reaction of adsorbed Ru(acac)2 with adsorbed O to Ru(acac)* + CH3C(O)2CHC(CH3)O* on Ru(10-11), acac: acetylacetonate / harmonic transition-state theory on rev-vdW-DF2 (remark: this method missed its lab check on barriers; close to its periodic image, so may depend on the cell's size; the path may rise further; a much lower path may exist; only an estimate, as no saddle converged) / common logarithm of the rate constant of the back reaction in s⁻¹ per site, at 300 °C and unit coverages: -4.7
theta-aluminum oxide, Al vacancy defect neighboring Si on the Al site, C_2h-symmetric defect with net charge -2 / PBEsol at r²SCAN's lattice / interatomic distance d_Si–O from the defect Si, averaged over 2 adjacent O atoms: 1.754 angstrom
aqueous oxidation of the Si-H bond of SiH(NH2)2-H (a cluster model of H-rich nitride or polysilazane) by H2O2, explicit solvation by 3 extra waters, 1 molar etchant, oxidation in more than one elementary step / PBE0-D3(BJ)/SMD//B3LYP-D4 (remark: this method missed its lab check) / activation free energy at 25 °C (largest rise from the reactants or any earlier minimum): 67.6 kJ/mol / log₁₀(k_TST/s⁻¹) per bond (25 °C, [etchant] = 1 M): 0.9
a-InGaZnO4 obtained at a quenching rate of 3 K ps⁻¹, O atom (bonded to 1 In and 3 Zn; 2.66 Å from the defect) at interstitial H (charge +1; as a hydroxyl; nearest metals Ga at 2.4 Å, Zn at 2.5 Å, In at 2.6 Å, In at 3.1 Å and Zn at 3.1 Å) / DFT (r2SCAN) (remark: not checked against measurements; a learned potential made the glass; without the cell's charged background, about 0.2 eV higher per unit of positive charge; with the core hole its sign may differ) / O 1s XPS binding energy shift (initial-state approximation) referenced to the mean of all O sites in the defect-free film: -0.03 eV / initial-state contribution to the O 1s binding energy shift, referenced to the same atom with no defect present: 0.22 eV
two-dimensional TiOBr2 monolayer with the NbOI2-type lattice, polarization flipped uniformly across the cell, lattice held fixed, s = path length covering all atoms / r²SCAN+rVV10 (remark: not checked against measurements) / metal off-centring along the M–O chain axis at s = 0.06 Å: 0.18 angstrom / metal off-centring along the M–O chain axis at s = 0.14 Å: 0.15 angstrom / metal off-centring along the M–O chain axis at s = 0.22 Å: 0.09 angstrom / metal off-centring along the M–O chain axis at s = 0.33 Å: 0.02 angstrom / metal off-centring along the M–O chain axis at s = 0.44 Å: 0.00 angstrom
cubic Al4Sb3As in P-43m, Sn on the Sb site, alloy with an ordered atomic arrangement / DD-RSH-CAM (remark: spin-orbit coupling matters here, and is left out; not converged with the cell's size; a charge may not be stable; this method missed its lab check) / charge-state transition level (0/+1) referenced to the VBM: 0.09 eV / charge-state transition level (0/+1) under the CBM: 1.38 eV
monoclinic hafnia in P21/c, O vacancy defect neighboring Si on the Hf site, O sublattice position coordinated by 3 Hf atoms, mean separation 2.08 Å, total spin magnetization 0 μB (charge state 0), 1 μB (charge state -1) / HISS (remark: such values missed their lab check) / vertical optical transition energy for electron ionization at q = -1: 2.66 eV
amorphous Ga-Zn oxide (Ga:Zn = 1:2), H atom (neighbours Ga at 1.64 Å (which has 4 O), Zn at 1.73 Å (4 O); nearest O at 2.48 and 2.54 Å) at an O vacancy with one H 2.9 Å away (charge 0; as H on metal; the missing O was bonded to 1 Ga and 3 Zn; the metals nearest to the vacant site are Zn at 1.7 Å, Zn at 1.9 Å, Ga at 3.4 Å, Zn at 3.4 Å and Ga at 3.6 Å) / HSE06 on r²SCAN geometries (remark: not checked against measurements; a learned potential made the glass; this form is never the stable one in HSE06) / isotropic hyperfine constant A_iso of ¹H: 8.3 MHz / ¹H HFCC (smallest-magnitude principal component): 6.4 MHz / principal hyperfine parameter A_ii of ¹H (second largest in magnitude): 6.6 MHz / A_max(¹H) (hyperfine principal value of largest magnitude): 12.0 MHz
tetragonal copper dialuminide in I4/mcm, vacancy-mediated migration of Os, Al sublattice, paired with V_Al, rich limits at the elemental references or the onset of spontaneous vacancy formation, other compounds not considered / optB86b-vdW on r²SCAN geometries (remark: the same calculation in r2SCAN missed its lab check; diffusion in real samples may be far faster) / activation energy of diffusion with equilibrium vacancies, Cu-rich: 1.93 eV / activation energy of diffusion with equilibrium vacancies, Al-rich: 2.18 eV
2H-aluminum nitride, N vacancy defect neighboring Ga on the Al site, charge 0, spin 1/2, about C1 symmetry, nucleus: Al with 3 N at 1.89 to 1.91 Å, 2.96 Å from the atom with the most spin / PBEsol on HSE06 geometries / ²⁷Al quadrupolar coupling constant: 9.96 MHz / Voronoi spin population of the atom: 0.086 electrons
a free-standing (001) film of 6 cation layers cut from monoclinic (P21/c) Hf0.5Zr0.5O2, Hf and Zr in alternate planes, 2×1 cell, bare, doped with 2 Sc for Hf and 1 O vacancy per 53 Å² cell, dopants in the second cation layer at the face with the lower vacuum level before doping / r²SCAN+rVV10 (remark: not checked against measurements) / average change in bond vectors upon doping, cation layer 1 counted from the side whose vacuum level is higher before doping: 0.02 angstrom / average change in bond vectors upon doping, cation layer 2 counted from the side whose vacuum level is higher before doping: 0.03 angstrom / average change in bond vectors upon doping, cation layer 3 counted from the side whose vacuum level is higher before doping: 0.05 angstrom / average change in bond vectors upon doping, cation layer 4 counted from the side whose vacuum level is higher before doping: 0.12 angstrom / average change in bond vectors upon doping, cation layer 5 counted from the side whose vacuum level is higher before doping: 0.43 angstrom / average change in bond vectors upon doping, cation layer 6 counted from the side whose vacuum level is higher before doping: 0.75 angstrom
gas-phase ligand-exchange reaction SnH3Cl + AlH3 → SnH4 + AlH2Cl / PW6B95-D3(BJ)//ωB97X-D3(BJ) (remark: not checked against measurements) / enthalpy change from reactants to products at 298 K: -78.3 kJ/mol
germanium in Fd-3m, ordered alloy formed by replacing 1 out of every 16 Ge atoms with C, modeled as electrically neutral Ge15C in a F-43m cell / RPBE / lattice constant a_avg expressed for the parent unit cell: 5.683 angstrom
near-interface N dangling bond back-bonded to two Si for Si3N4 on polar Al0.25Ga0.75N faces, 2.4 Å into the amorphous Si3N4 from interface 2, the N face, (000-1), of Al0.25Ga0.75N against Si3N4, total charge 0, reaction: N-H + H′2 → N-H′ + HH′ / r²SCAN+rVV10 (remark: one path at one site in one model; an end point may not be fully relaxed; the path dips below its end; not checked against measurements) / reaction energy ΔE_r (E_FS − E_IS): 0.00 eV
near-interface Si vacancy in SiO2/Si(111), 1.9 Å into the Si from interface 1, Si coordination 4 / hybrid DFT (HSE06) (remark: one site in one model; shallow levels aren't counted; a nearby site is lower; a lower state of another sort isn't counted; the carrier is trapped on other atoms nearby) / stable charge state at the Si VBM: 1 e / equilibrium defect charge for the Fermi level at E_C of Si: -2 e
HI decomposition (HI* → H* + I*) over F-modified Mo(110) with 10.7 F adatoms per nm², A = 1.12 nm² / harmonic transition-state theory on RPBE//rev-vdW-DF2 (remark: the layer has a lower arrangement that the search missed; the layer rearranges into a higher form than its reference, and a lower one may exist; any barrier to entering the layer is left out; the saddle is mainly another motion than the bond's breaking) / decadic logarithm of the reactive sticking coefficient at 300 °C in the absence of blocking by the layer: -3.2
wurtzite Al0.75Sc0.25N with hafnium substituted on 6.25% of cation sites and a compensating cation-vacancy concentration of 2.08% of cation sites, (0001) layer under equibiaxial strain of -2%, one Al32Sc12Hf3N48 special quasi-random cell, domain-wall-free polarity inversion through the h-BN-like layered structure / r²SCAN+rVV10 (remark: not checked against measurements) / ferroelectric switching energy barrier: 320.1 meV per formula unit / energy of the switched state referenced to the as-built state, dopants staying on the same sites: 9.7 meV per formula unit / P_sp (half the switching charge along c): 115.1 μC cm⁻²
wurtzite gallium nitride in P63mc, H interstitial neighboring P on the N site, spin state with total moment 1 μB for defect charge 0 and 0 μB for defect charge -1, metastable form of the defect at charge -1 / DFT (r2SCAN) (remark: one charge is never the lowest (negative U); such energies were too low in their lab check) / vertical optical transition energy for electron ionization at q = -1: 1.43 eV / vertical emission energy for radiative hole capture at charge state -1: 0.93 eV
Ni(tmeda)(C2H5)Cl adsorbed on Al-terminated Ni2Al3(10-11), tmeda: tetramethylethylenediamine / optB88-vdW//rev-vdW-DF2 (remark: the same calculation in rev-vdW-DF2 missed its lab check; a bond is so stretched that an adsorbate may be little more than its pieces; a pose with a barely broken bond is lower; some starts fell apart, so it may be short-lived) / formation energy (reference states: Ni(s), CH4(g), NH3(g), HCl(g), H2(g)): 3.50 eV
non-crystalline In-Zn oxide of metal composition In:Zn = 1:5, O atom (bonded to 1 In and 3 Zn; 3.33 Å from the defect) at an O vacancy holding two H (charge 0; as two H on metals; the missing O was bonded to 4 Zn; nearest metals Zn at 1.9 Å, Zn at 1.9 Å, Zn at 2.3 Å, Zn at 2.4 Å and Zn at 3.1 Å) / HSE06 on r²SCAN geometries (remark: such values missed their lab check; a learned potential made the glass) / ¹⁷O C_Q: 1.64 MHz
bare (0001) face of beta-Si3N4, C atom (in C3H7O; bonded to 3 H and C; C-C 1.52 Å) of reacted iPrOH (split into C3H7O (on Si) and H (on N)), surface coverage 0.67 nm⁻² / PBEsol ΔSCF on r²SCAN+rVV10 geometries (remark: not checked against measurements; the surface is metastable, as it has a lower form; other products may be lower) / C 1s core-level shift (CLS) relative to C bonded to 3 H and C in gas-phase iPrOH, averaged over 2 such atoms: -0.58 eV
SiH2I adsorbed on Si-terminated NbSi2(10-12) precovered with 6.5 Br per nm², A = 1.53 nm² / rev-vdW-DF2 (remark: this method missed its lab check on clean surfaces; the surface itself rearranges; the layer rearranges into a higher form than its reference, and a lower one may exist; a bond is so stretched that an adsorbate may be little more than its pieces; the clean surface was searched harder than the layer) / coverage-induced change in adsorption energy from the clean surface (positive if weaker): 1.44 eV
SiH3(NMe2) adsorbed on InP(100)-(2×2), ending in P dimers with one H each, 0.72 intact molecules per nm² / r²SCAN+rVV10 / minimum non-bonding separation of adsorbate H from surface In: 3.14 angstrom / largest-magnitude change in Si-H bond length on adsorption (signed): 0.010 angstrom
tetragonal ruthenium(IV) oxide in P42/mnm, C bound to the O vacancy / RPBE on rescaled r²SCAN geometries (remark: not checked against measurements; run without spin, though r2SCAN would give the crystal moments) / base-10 logarithm of the number of vacancies per host atom needed to bind half of the carbon atoms at 100 °C: -37.4 / base-10 logarithm of the number of vacancies per host atom needed to bind half of the carbon atoms at 400 °C: -20.9 / base-10 logarithm of the number of vacancies per host atom needed to bind half of the carbon atoms at 800 °C: -13.2
gaseous CF2ClCF2Cl, name: 1,2-dichlorotetrafluoroethane / G0W0@ωB97X-D3(BJ)//ωB97X-D3(BJ) / ionisation energy of occupied level 1, counted from the highest, degenerate levels grouped: 12.6 eV / ionisation energy of occupied level 2, counted from the highest, degenerate levels grouped: 12.9 eV / ionisation energy of occupied level 3, counted from the highest, degenerate levels grouped: 13.1 eV / ionisation energy of occupied level 4, counted from the highest, degenerate levels grouped: 13.3 eV / ionisation energy of occupied level 5, counted from the highest, degenerate levels grouped: 13.8 eV / ionisation energy of occupied level 6, counted from the highest, degenerate levels grouped: 15.5 eV
amorphous mixed oxide of indium, gallium and zinc in the atomic proportions 2:1:1, O atom (neighbours Ga at 1.92 Å (which has 4 O), Zn at 2.13 Å (4 O), Zn at 2.13 Å (4 O), In at 2.28 Å (4 O); 4.52 Å from the defect) at an O vacancy (charge +1; the missing O was bonded to 2 In, 1 Ga and 1 Zn; nearest metals Ga at 2.2 Å, Zn at 2.2 Å, In at 2.4 Å, In at 2.7 Å and In at 3.2 Å) / DFT (r2SCAN) (remark: not checked against measurements; a learned potential made the glass; this form is never the stable one in HSE06) / isotropic component of the ¹⁷O hyperfine tensor: -60.7 MHz / smallest-magnitude ¹⁷O A-tensor principal component: -52.3 MHz / intermediate-magnitude principal value of the ¹⁷O hyperfine tensor: -52.5 MHz / ¹⁷O hyperfine principal value (largest in magnitude): -77.2 MHz
3C-SiC in F-43m, Mn on Si's site, 3C polytype, charge -1, spin 2, about Cs symmetry, nucleus: C with 3 Si at 1.82 to 1.85 Å and 1 Mn at 2.02 Å, 2.02 Å from the atom with the most spin / r²SCAN on HSE06 geometries (remark: in a test radical the isotropic part was over 25% off the all-electron value) / A_iso(¹³C): -6.87 MHz / b(¹³C) (where A∥ = a + 2b): -1.18 MHz
cubic BAs in F-43m, Ge on B's site next to a vacancy of B, in the lowest form on its migration path / DFT-PBEsol (remark: not checked against measurements) / P_min (q = -2, E_F at VBM), lowest principal value of the elastic dipole tensor P_ij (P > 0 for expansion): 8.5 eV / intermediate principal value of the elastic dipole tensor (positive = expansive) for charge state -2, Fermi level at the VBM: 11.0 eV / highest elastic dipole principal value for the defect with charge -2, Fermi level at the top of the valence band (expansion positive): 12.0 eV
bare β-Ga2O3(010), reaction NH3 → NH2* + H* (dissociative adsorption), 1.37 nm² cell / r²SCAN+rVV10 (remark: this method missed its lab check on barriers) / surface reaction barrier from the adsorbed reactant, E_act: 0.73 eV / energy of the transition state above the separated reactants: -1.28 eV / barrier for the reverse reaction: 1.27 eV
HZO in Pc, oxygen divacancy, on the O site with 2 Hf + 2 Zr neighbours at a mean 2.19 Å and the O site with 2 Hf + 2 Zr neighbours at a mean 2.19 Å, net spin 1 μB at charge -1 and 0 μB at charge -2, metastable configuration at charge -2 / DD-r²SCAN (remark: one charge is never the lowest (negative U); such barriers missed their lab check, and real ones can be far lower) / Marcus barrier for electron capture in charge state -1: 0.00 eV
GaN (space group P63mc) doped with 1.2×10²¹ cm⁻³ Mn (2.78% of the Ga sublattice), periodic dopant array, charge state q = 0, cell fixed to the undoped r2SCAN lattice, local symmetry 3m, no SOC / DFT (r2SCAN) (remark: not checked against measurements) / mag. moment/dopant: 4 Bohr magnetons / Mn magnetic moment: 3.70 Bohr magnetons / magnetic moment μ_NN on the neighbors of Mn: -0.05 Bohr magnetons
the reaction Rh(CH2CHCHCH2)(Cp)* → Rh(cyclo[CCHCHCHCH])(CH2CHCHCH2)* + H* on Rh(111) precovered with 12.7 H per nm², 1.57 nm² cell / harmonic transition-state theory on RPBE//rev-vdW-DF2 (remark: the barrier may be too high, as the path starts above the reactants' lowest state; may be too fast, as any rise to the separated fragments isn't counted) / decadic logarithm of the reactive sticking coefficient at 300 °C in the absence of blocking by the layer: -15.5